crystal, symmetry, functional, result
Sc2Au2Al, #127, r2SCAN meta-GGA, interband ε2 (0.5 eV) 51; interband ε2 (0.75 eV) 50; interband ε2 (1 eV) 40; interband ε2 (1.25 eV) 29; interband ε2 (1.5 eV) 25; interband ε2 (2 eV) 16
La2RuAg, #123, r2SCAN meta-GGA, interband ε2 (3 eV) 15; interband ε2 (5 eV) 6.2
Ho2RhSi3, #194, r2SCAN meta-GGA, interband ε2 (0.5 eV) 30; interband ε2 (0.75 eV) 30; interband ε2 (1 eV) 25; interband ε2 (1.25 eV) 16; interband ε2 (1.5 eV) 19; interband ε2 (2 eV) 23
Ca6PdZn5, #65, r2SCAN meta-GGA, interband ε2 (3 eV) 7.0; interband ε2 (5 eV) 4.3
CaAu6In5, #12, r2SCAN meta-GGA, interband ε2 (3 eV) 7.9; interband ε2 (5 eV) 4.0
Ca2NiIr3As4, #115, r2SCAN meta-GGA, interband ε2 (0.5 eV) 66; interband ε2 (0.75 eV) 51; interband ε2 (1 eV) 26; interband ε2 (1.25 eV) 29; interband ε2 (1.5 eV) 20; interband ε2 (2 eV) 10
LaScGa3, #63, r2SCAN meta-GGA, interband ε2 (0.5 eV) 23; interband ε2 (0.75 eV) 37; interband ε2 (1 eV) 29; interband ε2 (1.25 eV) 21; interband ε2 (1.5 eV) 22; interband ε2 (2 eV) 16
LaPdPt3B, #191, r2SCAN meta-GGA, interband ε2 (0.5 eV) 64; interband ε2 (0.75 eV) 36; interband ε2 (1 eV) 32; interband ε2 (1.25 eV) 32; interband ε2 (1.5 eV) 29; interband ε2 (2 eV) 23
TmRh3B2, P6/mmm, r2SCAN meta-GGA, interband ε2 (0.5 eV) 52; interband ε2 (0.75 eV) 36; interband ε2 (1 eV) 28; interband ε2 (1.25 eV) 25; interband ε2 (1.5 eV) 24; interband ε2 (2 eV) 15
Sr4InS5, I4, r²SCAN+rVV10, interband ε2 (3 eV) 2.0; interband ε2 (5 eV) 5.4
Ba2Co2Ge2C, #2, r2SCAN meta-GGA, interband ε2 (0.5 eV) 29; interband ε2 (0.75 eV) 25; interband ε2 (1 eV) 23; interband ε2 (1.25 eV) 17; interband ε2 (1.5 eV) 14; interband ε2 (2 eV) 11
Cu2VSe4, #111, r²SCAN+rVV10, interband ε2 (0.5 eV) 7.5; interband ε2 (0.75 eV) 3.2; interband ε2 (1 eV) 0.45; interband ε2 (1.25 eV) 2.3; interband ε2 (1.5 eV) 2.5; interband ε2 (2 eV) 7.6